Q: What does transition-state theory on HSE06-D3(BJ)//r2SCAN+rVV10 give for HfCl4 adsorbed on a full inhibitor layer of (dimethylamino)trimethylsilane (bound by SiMe3(NMe2) + H* → SiC3H9* + C2H7N; 2.8 per nm²), less one molecule per cell, on non-crystalline SiO2 with 4.1 surface OH groups per square nanometer (supercell area 1.45 nm², p_gas = 10 Pa) (remark: not checked against measurements; one patch of a glass that a learned potential made; the slab has a lower form; with estimated vibrations)?
A: The log10(θ) at adsorption-desorption equilibrium for the intact molecule, 250 °C, reactions ignored is -3.9.

Q: What does HSE06-D3(BJ)//r2SCAN+rVV10 give for the etch step *OH + *OH → *O + H2O(g) (H2O forming from OH and a neighbouring OH; once the site has reacted with 2 HF) on bare rutile TiO2(110) (1.15 nm² cell) (remark: not checked against measurements; sensitive to the slab's thickness; the initial surface may have a lower form)?
A: The reaction energy including product desorption is 2.14 eV and the ΔE_rxn before desorption of the products is 0.55 eV.

Task: estimate the r2SCAN+rVV10 result for layered hexagonal GaN alloyed with Sc (41.7% of the cation sublattice), flat layers imposed (+1% biaxial strain relative to the wurtzite phase's (0001) plane, one Ga28Sc20N48 SQS cell) (remark: not checked against measurements).
Answer: lattice constant a 3.366 angstrom and c lattice parameter 4.710 angstrom

Task: estimate the PBE0-D3(BJ)//ωB97X-D3(BJ) result for the gas-phase dissociative electron attachment e⁻ + SnMe2(CF3) → SnMe2 + CF3⁻ (remark: not checked against measurements).
Answer: minimum energy thermochemically required for the reaction at 0 K 0.17 eV

Q: What does LDA give for rutile TiO2 ((100) film strained 50% of the way to the lattice of SnO2, space group Pnn2) (remark: not checked against measurements)?
A: The energy of the strained cell relative to the stress-free cell is 85.9 meV per formula unit, the average in-plane stress (tensile positive) is 10.1 GPa, the in-plane strain imposed via the basal lattice parameter (positive = tensile) is 1.90 % and the in-plane strain ε∥ applied via c (> 0 for tension) is 4.67 %.

Q: What does HSE06 on r2SCAN geometries give for a Ga atom (bonded to 4 O; 2.67 Å from the defect) at interstitial H (charge -1; as a hydroxyl; nearest metals Zn at 2.3 Å, Ga at 2.4 Å, Zn at 2.6 Å, Ga at 2.7 Å and Zn at 2.7 Å) in amorphous form of InGaZnO4 (remark: such values missed their lab check; a learned potential made the glass; the structure isn't a minimum in HSE06; it may ionize in a larger cell; metals trap two of the electrons, and in HSE06 such forms are almost never as stable as charge +1; includes a lasting rearrangement of the glass)?
A: The gallium-71 quadrupolar coupling C_Q is 11.5 MHz.

Q: What does r2SCAN+rVV10 give for an F atom (in FN; bonded to N) of reacted NF3 (split into FN (on O) and 2 × F (on Hf)) on hydroxylated monoclinic HfO2(-111), with 2.3 terminal OH and 2.3 bridging OH per nm² (coverage 0.76 per nm²) (remark: other products may be lower)?
A: The fluorine–nitrogen bond length is 1.47 angstrom and the height along the surface normal, measured from the adsorbate-free slab's topmost heavy atom is 2.6 angstrom.

Task: estimate the HSE06 on r2SCAN+rVV10 geometries result for an M-phase (P21/c) ZrO2 (001) film with 8 layers of metal ions and vacuum on both sides (F substituted for O at 2 F per O, 2 O replaced per 27 Å² on each face) (remark: this method missed its lab check; the k-mesh can miss a band edge).
Answer: ionisation potential from the bulk valence band maximum averaged over the two faces 10.18 eV

Q: What does optB88-vdW//rev-vdW-DF2 give for the reaction HMe-amd* → Me-amd* + H* on Sc/Si-terminated ScSi(010) (axes c < a < b) (HMe-amd: N,N'-dimethylacetamidine, Me-amd: N,N'-dimethylacetamidinate) (remark: not checked against measurements; the program warned about an electronic state)?
A: The ΔE of reaction with adsorbates at infinite separation is -1.32 eV.

Q: What does HSE06 give for H(i) in alpha-alumina (q = +1)?
A: The interatomic distance r_H–Al (2nd nearest Al) is 2.10 angstrom, the bond-stretching force constant between hydrogen and its 2nd closest aluminum atom is 3.7 eV/Å², the distance between H and its 3rd closest O neighbor is 2.14 angstrom, the H–O stretching force constant for the 3rd nearest O atom is -0.6 eV/Å², the separation between hydrogen and its 4th closest neighboring oxygen atom is 2.28 angstrom and the H–O stretching force constant for the 4th nearest O atom is -0.6 eV/Å².

Task: estimate the PBEsol ΔSCF on r2SCAN+rVV10 geometries result for a surface Si atom (bonded to 3 Si, and to Mo of the adsorbate; 0.1 Å below the adsorbate-free surface's top heavy atom) beside reacted Mo(CO)6 (split into C5MoO5 (on Si) and CO (on Si)) on bare Si(100), with buckled dimers (p(2×2)) (coverage 0.85 per nm²) (remark: its lab check passed, but had no case like this; other products may be lower).
Answer: Si 2p3/2 XPS binding energy referred to the vacuum level of the surface before adsorption and calibrated to a single measured peak 104.59 eV and Si 2p3/2 CLS relative to the substrate component 0.25 eV

Q: What does harmonic transition-state theory on rev-vdW-DF2 give for the reaction Co(iPr-amd)2* → Co(iPr-amd)* + iPr-amd* on Co(0001) (iPr-amd: N,N'-diisopropylacetamidinate) (remark: this method missed its lab check on barriers; DFT didn't follow the whole path)?
A: The log10 kf(200 °C) in s⁻¹ is 5.1, the log10 kf(300 °C) in s⁻¹ is 6.4, the log10 kf(400 °C) in s⁻¹ is 7.3, the log10 of the reverse rate coefficient in s⁻¹ per surface site at 300 °C, for unit coverages of the reacting species is 1.3 and the reactive sticking coefficient at 300 °C (log10) is 0.0.

Task: estimate the r2SCAN-D4//ωB97X-D3(BJ) result for the gas-phase dissociation GeMe3(OtBu) → GeMe3 + OtBu (remark: not checked against measurements).
Answer: BDE(0 K) 3.77 eV

Task: estimate the LC-ωPBE-D3(BJ)/SMD//B3LYP-D4 with no outer waters result for the aqueous ligand substitution [VO(OH)3] + H4SiO4 → [VO(H3SiO4)(OH)2] + H2O (ligand, in any protonation state: silicate) (remark: not checked against measurements, and ωB97M-V/SMD's mean absolute error on binding constants is 8.1 log units).
Answer: logarithmic equilibrium constant log K at 25 °C 0.2

Task: estimate the rev-vdW-DF2 with spin-orbit coupling result for parallel-stacked bilayer WS2 in AbA BcB registry (anions in capital letters, lowest plane first, gate-doped equally from both sides, carrier distribution at 300 K, atoms not allowed to move) (remark: not checked against measurements).
Answer: layer-resolved hole fraction (layer 1 from the bottom, nh = 3×10¹³ cm⁻²) 0.47, layer-resolved hole fraction (layer 2 from the bottom, nh = 3×10¹³ cm⁻²) 0.53, layer-resolved hole fraction (layer 1 from the bottom, nh = 1×10¹³ cm⁻²) 0.46, layer-resolved hole fraction (layer 2 from the bottom, nh = 1×10¹³ cm⁻²) 0.54, layer-resolved hole fraction (layer 1 from the bottom, nh = 0.3×10¹³ cm⁻²) 0.46 and layer-resolved hole fraction (layer 2 from the bottom, nh = 0.3×10¹³ cm⁻²) 0.54

Q: What does rev-vdW-DF2 give for the band of the rock of CH3 bonded to O (mixed with the up-and-down vibration of H bonded to three Ru; 2 modes per cell) at the reacting site before the step OMe* + H* → MeOH (earlier: MeOH dissociates at a bond to H) on bare Ru(0001) surface (slab model with a cell area of 1.0 nm²) (remark: such values missed their lab check in r2SCAN+rVV10)?
A: The intensity-weighted mean harmonic frequency is 1118 cm-1.

Q: What does HSE06 ΔSCF on r2SCAN+rVV10 geometries give for a Hf atom (in C6H18HfN3; bonded to 3 N, and to 2 O of the surface) of the adsorbed product of the step O-H* + Hf(NMe2)4 → O-Hf(NMe2)3* + HNMe2 on (0001)-oriented wurtzite-phase ZnO, surface-hydroxylated to 5.6 bridging OH groups/nm² (adsorbed at a surface density of 0.92 × 10¹⁴ per cm²) (remark: not checked against measurements; the slab has an unscreened polarization field; the product may have lower forms; less sure for a transition metal in a compound)?
A: The Hf 4f7/2 core-level shift referenced to Hf bound to 4 N in gaseous TDMAH is -1.72 eV.

Q: What does r2SCAN ΔSCF on r2SCAN+rVV10 geometries give for a surface Al atom (bonded to 9 Al; level with the surface's top heavy atom; one of 16 alike) of pristine Al(111) (remark: its lab check passed, but had no case like this)?
A: The Al 2p3/2 core-level binding energy relative to EF (calibrated against one experimental peak) is 72.58 eV, the Al 2p3/2 CLS relative to the substrate component is -0.07 eV, the initial-state contribution to the Al 2p3/2 core-level shift relative to the substrate peak is 0.05 eV and the final-state (screening) contribution to the Al 2p3/2 binding energy shift from the substrate line is -0.12 eV.

Q: What does transition-state theory on RPBE//r2SCAN+rVV10 give for the reaction H2(g) + Cl* → H* + HCl(g) (exchange with a surface group; the two bonds swap partners) at a surface Ge atom next to Si on chlorine-passivated silicon (001) surface with 2×1 periodicity (2.36 nm² simulation cell) (remark: not checked against measurements; other bonds change too)?
A: The log rate (base 10, s⁻¹ per free site) with the gas at 1 Torr as the initial state, at 400 °C is -12.1, the log rate (base 10, s⁻¹ per free site) with the gas at 1 Torr as the initial state, at 600 °C is -8.4, the log rate (base 10, s⁻¹ per free site) with the gas at 1 Torr as the initial state, at 800 °C is -6.1 and the log rate (base 10, s⁻¹ per free site) with the gas at 1 Torr as the initial state, at 1000 °C is -4.4.

Task: estimate the rev-vdW-DF2//r2SCAN+rVV10 result for the reaction [C2H3O2]* + Mo(PhEt)2 → [C2H3O2]Mo(PhEt)* + PhEt (Mo(PhEt)2 = bis(ethylbenzene)molybdenum) at a full inhibitor layer of acetic acid (bound by AcOH → C2H3O2* + ½ H2; 5.6 per nm²), less one molecule per cell, on bare TiN(100) slab (1.78 nm² periodic slab model) (remark: not checked against measurements; from a constrained structure, not a true saddle).
Answer: TS energy relative to separated reactants 2.61 eV and activation barrier from the adsorbed state 3.45 eV

Q: What does PBEsol give for Mo-site Pt impurity at the edge dislocation (b = 1/2⟨111⟩) in molybdenum (Im-3m) (Burgers vector b = 1/2⟨111⟩, ξ = ⟨112⟩, glide on (110), linear defect density of 1 per 7.7 Å) (remark: the same calculation in r2SCAN missed its lab check in other metals)?
A: The binding energy to the dislocation (positive = attractive) is 1.04 eV.

Task: estimate the HSE06 ΔSCF result for an O atom (bonded to 2 Si at 1.67 to 1.70 Å with an angle of 151°; 1.4 Å from the defect's centre; 0.1 Å into the Si from the interface) at a Si vacancy (charge 0; 0.6 Å into the Si from the interface) in a stack of Si4O5N2 on (001) silicon (remark: atoms' shifts narrowly missed their lab check; one small model of the interface; atoms move off their sites; includes this model's interface dipole).
Answer: core-level shift (CLS) of O 1s from its mean binding energy inside the pristine (defect-free) amorphous Si4O5N2 -0.77 eV

Q: What does r2SCAN-D4/SMD//B3LYP-D4 give for aqueous-phase hydrolysis by H2O of the Si–O bond of the SiO_xN_y model cluster Si(NH2)2(OH)-OSiH3 (in neat water with 3 additional explicit waters, associative route) (remark: this method missed its lab check)?
A: The complexation free energy at 25 °C (reactant complex minus separated reactants) is 6.3 kJ mol⁻¹, the G_rel of the 1st TS (Si–O formation with 2-fold H transfer, 25 °C, separated reactants as reference) is 42.4 kJ mol⁻¹, the G_rel of the 1st intermediate (adduct, T = 25 °C, referenced to separated reactants) is -16.8 kJ mol⁻¹, the ΔG(separated reactants → TS2) at 25 °C (H transfer) is -7.3 kJ mol⁻¹, the Gibbs free energy change from the separated reactants to the second intermediate, an adduct, at 25 °C is -12.4 kJ mol⁻¹ and the G_rel of TS3 (Si–O formation + H transfer, 25 °C, zero at isolated reactants) is 35.7 kJ mol⁻¹.

Q: What does r2SCAN give for an O atom (bonded to 2 In and 1 Ga; 3.84 Å from the defect) at interstitial H (charge -1; as a hydroxyl; nearest metals Ga at 2.4 Å, Ga at 2.5 Å, In at 2.6 Å, Zn at 3.0 Å and In at 3.1 Å) in amorphous indium gallium zinc oxide with an atomic ratio of In:Ga:Zn = 5:1:3 (remark: such values missed their lab check; a learned potential made the glass; it may ionize in a larger cell; metals trap two of the electrons, and in HSE06 such forms are almost never as stable as charge +1; includes a lasting rearrangement of the glass)?
A: The C_Q (e²qQ/h) of ¹⁷O is 5.32 MHz and the quadrupole asymmetry parameter η is 0.12.

Q: What does LC-ωPBE-D3(BJ)/SMD//B3LYP-D4 give for aqueous Ge-Si scission with HF2⁻ as the etching species (GeH(GeH3)2-SiH3 cluster for SiGe) (direct reaction in 1 M etchant without forming an adduct, 3 extra explicit solvent waters) (remark: this method missed its lab check)?
A: The complexation free energy at 25 °C (reactant complex minus separated reactants) is 31.1 kJ mol⁻¹, the relative Gibbs energy ΔG of the intermediate (bond cleaved, incoming group bound to the central atom, 25 °C, separated reactants as zero) is 193.1 kJ mol⁻¹, the ΔG(TS2) vs. separated reactants (Ge–O formation, 2 H transfers, 25 °C) is 193.3 kJ mol⁻¹ and the Gibbs free energy of the product complex relative to the separated reactants at 25 °C is 41.4 kJ mol⁻¹.

Q: What does scalar-relativistic r2SCAN give for a neutral Ti atom interacting with a neutral Nb atom in vacuum (projectile: Ti, target: Nb at rest, energy: lab frame, scattering: classical, potential: repulsive part, state: lowest found) (remark: not checked against measurements)?
A: The −(1/N)(dE/dx)_n at E = 152 eV is 254 eV Å², the −(1/N)(dE/dx)_n at E = 455 eV is 488 eV Å², the −(1/N)(dE/dx)_n at E = 1515 eV is 896 eV Å² and the −(1/N)(dE/dx)_n at E = 4546 eV is 1340 eV Å².

Q: What does binary-encounter-Bethe (BEB) theory on Hartree-Fock orbitals with an ωB97M-V threshold give for gaseous CrO2 (name: chromium dioxide) (remark: not checked against measurements; its ionization threshold is unsure; Hartree-Fock's electronic state may differ from DFT's)?
A: The total electron-impact ionization cross section at 12 eV is 0.0579 Å², the total electron-impact ionization cross section at 15 eV is 0.296 Å², the total electron-impact ionization cross section at 20 eV is 1.25 Å², the total electron-impact ionization cross section at 30 eV is 2.86 Å², the total electron-impact ionization cross section at 50 eV is 4.48 Å² and the total electron-impact ionization cross section at 70 eV is 5.12 Å².

Task: estimate the rev-vdW-DF2 result for a supported Pd_4 cluster on a single layer of WSe2 (most favorable adsorption geometry found, cluster unreacted with the surface) (remark: the same calculation in r2SCAN+rVV10 missed its lab check).
Answer: energy released per atom when isolated adatoms aggregate into the cluster (positive if exothermic) 0.35 eV, energy to remove one atom from the cluster as an isolated adatom 0.71 eV, E_form per atom (vs. bulk metal) 1.71 eV, per-atom atomization energy of the supported cluster, to free atoms and the bare surface 2.31 eV and energy cost of dividing into two surface-bound clusters with 2 and 2 atoms 1.13 eV

Task: estimate the harmonic transition-state theory on RPBE//rev-vdW-DF2 result for the reaction cyclo[C(CH3)CH2CH2CHCH]* → MeCpH* + H* on Rh(111) (MeCpH: 1-methylcyclopentadiene) (remark: the saddle is mainly another motion than the bond's breaking).
Answer: log10 kf(200 °C) in s⁻¹ 8.6, log10 kf(300 °C) in s⁻¹ 9.3, log10 kf(400 °C) in s⁻¹ 9.8 and log10 of the reverse rate coefficient in s⁻¹ per surface site at 300 °C, for unit coverages of the reacting species 6.0

Task: estimate the r2SCAN+rVV10 result for a gain peak (mostly the twist of NH2 bonded to two Si) in the infrared difference spectrum (after less before, reacting groups only, field normal to the surface, 20 cm-1 line width) of the step N-H* + MoCl5 → N-MoCl4* + HCl on NH2/NH-terminated β-Si3N4(0001) (6.0 NH2 nm⁻², 6.0 NH nm⁻²) (slab model with a cell area of 1.5 nm²) (remark: such values missed their lab check in r2SCAN+rVV10; the product may have lower forms).
Answer: harmonic frequency 1135 cm-1

Task: estimate the DD-r2SCAN result for Sr(Al) in wurtzite aluminum nitride (lowest-energy configuration for each charge state) (remark: not checked against measurements).
Answer: ε(+/0) − Ev 1.27 eV, shift per unit pressure of the (+1/0) defect level measured from the valence band edge, ET − EV -1 meV/GPa and shift per unit pressure of the (+1/0) trap depth measured from the conduction band edge, EC − ET 45 meV/GPa

Q: What does TASK give for B2 V3 (P4/mbm) (remark: not checked against measurements)?
A: The AFS (sum of spin-up and spin-down) is 22.0 Å⁻², the average Fermi velocity is 4.91 ×10⁵ m/s and the density of states at the Fermi level is 0.291 states/(eV atom).